Relaxed structures from a DFT study of V at the Σ9 (114)[1-10] symmetric tilt grain boundary in bcc Mo

They can include metastable forms and reference structures, such as a clean host or a free molecule. Learned potentials proposed many of the starting structures, and made any amorphous part.

A slab (144 Mo and 1 V atoms, net moment 2 μB), relaxed in r2SCAN with the first 20 atoms held:
145
Lattice="8.9117 0 0 0 9.4523 0 0 0 38.85" pbc="T T F"
Mo 3.34 0.533 18.124
Mo 7.796 0.533 18.124
Mo 1.112 5.259 18.124
Mo 5.568 5.259 18.124
Mo 3.34 3.082 18.81
Mo 7.796 3.082 18.81
Mo 1.112 7.808 18.81
Mo 5.568 7.808 18.81
Mo 1.112 3.729 20.151
Mo 5.568 3.729 20.151
Mo 3.34 8.455 20.151
Mo 7.796 8.455 20.151
Mo 1.112 1.107 20.379
Mo 5.568 1.107 20.379
Mo 3.34 5.833 20.379
Mo 7.796 5.833 20.379
Mo 3.34 3.213 21.536
Mo 7.796 3.213 21.536
Mo 1.112 7.939 21.536
Mo 5.568 7.939 21.536
Mo 1.112 1.049 6.497
Mo 5.568 1.049 6.497
Mo 3.34 5.775 6.497
Mo 7.795 5.775 6.497
Mo 1.11 3.508 7.136
Mo 5.566 3.508 7.136
Mo 3.338 8.234 7.136
Mo 7.794 8.234 7.136
Mo 3.338 1.495 7.759
Mo 7.794 1.495 7.759
Mo 1.11 6.221 7.759
Mo 5.566 6.221 7.759
Mo 3.339 4.136 8.454
Mo 7.795 4.136 8.454
Mo 1.111 8.862 8.454
Mo 5.567 8.862 8.454
Mo 1.111 2.075 9.287
Mo 5.567 2.075 9.287
Mo 3.339 6.801 9.287
Mo 7.795 6.801 9.287
Mo 1.11 4.682 10.005
Mo 5.566 4.682 10.005
Mo 3.338 9.408 10.005
Mo 7.794 9.408 10.005
Mo 3.339 2.569 10.749
Mo 7.795 2.569 10.749
Mo 1.111 7.295 10.75
Mo 5.567 7.295 10.749
Mo 1.111 0.455 11.473
Mo 5.567 0.455 11.473
Mo 3.339 5.181 11.474
Mo 7.795 5.181 11.474
Mo 1.111 3.088 12.248
Mo 5.567 3.088 12.248
Mo 3.34 7.815 12.248
Mo 7.795 7.814 12.248
Mo 3.339 0.99 12.961
Mo 7.795 0.99 12.961
Mo 1.111 5.716 12.961
Mo 5.567 5.716 12.961
Mo 3.339 3.628 13.724
Mo 7.795 3.628 13.724
Mo 1.112 8.354 13.724
Mo 5.567 8.354 13.724
Mo 1.112 1.516 14.447
Mo 5.567 1.516 14.447
Mo 3.34 6.242 14.448
Mo 7.795 6.242 14.448
Mo 1.113 4.14 15.204
Mo 5.568 4.14 15.204
Mo 3.34 8.866 15.204
Mo 7.796 8.866 15.204
Mo 3.341 2.019 15.926
Mo 7.797 2.019 15.926
Mo 1.113 6.745 15.926
Mo 5.569 6.745 15.926
Mo 3.341 4.676 16.703
Mo 7.797 4.676 16.703
Mo 1.113 9.402 16.703
Mo 5.569 9.402 16.703
Mo 1.113 2.556 17.423
Mo 5.569 2.556 17.424
Mo 3.341 7.282 17.425
Mo 7.797 7.282 17.425
Mo 3.341 0.647 22.165
Mo 7.795 0.647 22.166
Mo 1.112 5.374 22.169
Mo 5.568 5.375 22.166
Mo 1.113 2.683 22.93
Mo 5.569 2.684 22.932
Mo 3.342 7.411 22.933
Mo 7.795 7.411 22.934
Mo 1.113 0.082 23.631
Mo 5.569 0.084 23.631
Mo 3.341 4.811 23.629
Mo 7.796 4.811 23.629
Mo 3.339 2.155 24.427
Mo 7.796 2.155 24.427
Mo 1.111 6.882 24.419
Mo 5.567 6.881 24.419
Mo 1.112 4.278 25.129
Mo 5.567 4.277 25.132
Mo 3.338 9.005 25.136
Mo 7.796 9.005 25.136
Mo 5.567 1.649 25.889
Mo 1.111 1.652 25.884
Mo 3.339 6.372 25.887
Mo 7.795 6.372 25.887
Mo 3.338 3.757 26.593
Mo 7.795 3.757 26.594
Mo 1.111 8.485 26.606
Mo 5.567 8.483 26.602
Mo 3.341 1.113 27.394
Mo 7.792 1.113 27.394
Mo 1.111 5.844 27.377
Mo 5.566 5.844 27.378
Mo 1.11 3.227 28.097
Mo 5.566 3.226 28.109
Mo 3.34 7.96 28.115
Mo 7.792 7.96 28.114
Mo 1.11 0.617 28.838
Mo 5.565 0.613 28.854
Mo 3.345 5.342 28.851
Mo 7.786 5.342 28.851
Mo 3.343 2.73 29.554
Mo 7.79 2.73 29.553
Mo 1.11 7.467 29.587
Mo 5.566 7.461 29.574
Mo 3.345 0.057 30.403
Mo 7.788 0.058 30.403
Mo 1.11 4.815 30.357
Mo 5.566 4.812 30.381
Mo 1.111 2.147 31.089
Mo 5.566 2.169 31.107
Mo 3.347 6.871 31.088
Mo 7.784 6.871 31.087
Mo 1.108 8.912 31.698
Mo 5.565 8.908 31.704
Mo 3.318 4.215 31.784
Mo 7.815 4.214 31.783
Mo 3.348 1.782 32.374
Mo 7.785 1.781 32.374
Mo 1.109 6.318 32.373
Mo 5.565 6.36 32.36
V 1.111 3.75 33.109

A slab (143 Mo and 1 V atoms, net moment 1.6 μB), relaxed in r2SCAN with the first 20 atoms held:
144
Lattice="8.9117 0 0 0 9.4523 0 0 0 38.85" pbc="T T F"
Mo 3.34 0.533 18.124
Mo 7.796 0.533 18.124
Mo 1.112 5.259 18.124
Mo 5.568 5.259 18.124
Mo 3.34 3.082 18.81
Mo 7.796 3.082 18.81
Mo 1.112 7.808 18.81
Mo 5.568 7.808 18.81
Mo 1.112 3.729 20.151
Mo 5.568 3.729 20.151
Mo 3.34 8.455 20.151
Mo 7.796 8.455 20.151
Mo 1.112 1.107 20.379
Mo 5.568 1.107 20.379
Mo 3.34 5.833 20.379
Mo 7.796 5.833 20.379
Mo 3.34 3.213 21.536
Mo 7.796 3.213 21.536
Mo 1.112 7.939 21.536
Mo 5.568 7.939 21.536
Mo 1.112 1.049 6.497
Mo 5.567 1.049 6.497
Mo 3.34 5.775 6.497
Mo 7.795 5.775 6.497
Mo 1.11 3.508 7.136
Mo 5.566 3.508 7.136
Mo 3.338 8.234 7.136
Mo 7.794 8.234 7.136
Mo 3.338 1.495 7.759
Mo 7.794 1.495 7.759
Mo 1.11 6.221 7.759
Mo 5.566 6.221 7.759
Mo 3.339 4.136 8.454
Mo 7.795 4.136 8.454
Mo 1.111 8.862 8.454
Mo 5.567 8.862 8.454
Mo 1.111 2.075 9.287
Mo 5.567 2.075 9.287
Mo 3.339 6.801 9.287
Mo 7.795 6.801 9.287
Mo 1.11 4.682 10.005
Mo 5.566 4.682 10.005
Mo 3.338 9.408 10.005
Mo 7.794 9.408 10.005
Mo 3.339 2.569 10.75
Mo 7.795 2.569 10.75
Mo 1.111 7.295 10.75
Mo 5.567 7.295 10.75
Mo 1.111 0.455 11.473
Mo 5.567 0.455 11.473
Mo 3.339 5.181 11.474
Mo 7.795 5.181 11.474
Mo 1.111 3.088 12.248
Mo 5.567 3.088 12.248
Mo 3.339 7.815 12.248
Mo 7.795 7.815 12.248
Mo 3.339 0.99 12.961
Mo 7.795 0.99 12.961
Mo 1.111 5.716 12.961
Mo 5.567 5.716 12.961
Mo 3.339 3.628 13.724
Mo 7.795 3.628 13.724
Mo 1.111 8.354 13.724
Mo 5.567 8.354 13.724
Mo 1.112 1.516 14.447
Mo 5.567 1.516 14.447
Mo 3.34 6.242 14.448
Mo 7.795 6.242 14.448
Mo 1.112 4.14 15.204
Mo 5.568 4.14 15.204
Mo 3.34 8.867 15.204
Mo 7.796 8.867 15.204
Mo 3.341 2.019 15.926
Mo 7.796 2.019 15.926
Mo 1.113 6.745 15.926
Mo 5.569 6.745 15.926
Mo 3.341 4.676 16.703
Mo 7.797 4.676 16.703
Mo 1.113 9.402 16.703
Mo 5.569 9.402 16.703
Mo 1.113 2.556 17.424
Mo 5.569 2.556 17.424
Mo 3.341 7.282 17.425
Mo 7.797 7.282 17.425
Mo 3.34 0.647 22.166
Mo 7.796 0.648 22.164
Mo 1.113 5.374 22.167
Mo 5.567 5.374 22.167
Mo 1.113 2.684 22.931
Mo 5.569 2.684 22.931
Mo 3.341 7.41 22.934
Mo 7.797 7.412 22.935
Mo 1.113 0.085 23.629
Mo 5.568 0.085 23.63
Mo 3.341 4.809 23.63
Mo 7.797 4.81 23.627
Mo 3.339 2.155 24.424
Mo 7.795 2.156 24.426
Mo 1.112 6.881 24.421
Mo 5.567 6.881 24.421
Mo 1.111 4.279 25.134
Mo 5.568 4.279 25.134
Mo 3.339 9.005 25.135
Mo 7.795 9.004 25.132
Mo 1.111 1.648 25.885
Mo 5.567 1.648 25.885
Mo 3.339 6.373 25.89
Mo 7.795 6.373 25.888
Mo 3.339 3.757 26.601
Mo 7.795 3.759 26.589
Mo 1.11 8.485 26.596
Mo 5.569 8.485 26.596
Mo 3.339 1.113 27.387
Mo 7.795 1.12 27.394
Mo 1.111 5.839 27.383
Mo 5.567 5.84 27.383
Mo 1.113 3.231 28.101
Mo 5.564 3.232 28.101
Mo 3.338 7.955 28.106
Mo 7.794 7.954 28.099
Mo 1.111 0.617 28.847
Mo 5.564 0.617 28.847
Mo 3.338 5.341 28.855
Mo 7.793 5.332 28.858
Mo 3.338 2.73 29.567
Mo 7.795 2.739 29.553
Mo 1.109 7.46 29.559
Mo 5.568 7.46 29.559
Mo 3.338 0.07 30.404
Mo 7.794 0.068 30.4
Mo 1.113 4.8 30.392
Mo 5.564 4.8 30.392
Mo 1.085 2.158 31.088
Mo 5.591 2.159 31.087
Mo 3.338 6.879 31.097
Mo 7.794 6.877 31.085
Mo 3.337 4.146 31.712
V 7.794 4.17 31.707
Mo 1.111 8.898 31.71
Mo 5.564 8.898 31.71
Mo 7.794 1.675 32.34
Mo 1.103 6.431 32.347
Mo 5.574 6.431 32.347
Mo 3.338 1.71 32.353
